Simulation summary

Task: estimate the optPBE-vdW result for CdSeO4 (space group Cmcm, orthorhombic).
Answer: enthalpy of formation -0.96 eV per atom
In experiments on CdSeO4 (phase not stated), the formation enthalpy is -633 kJ/mol (single crystal, 298 K).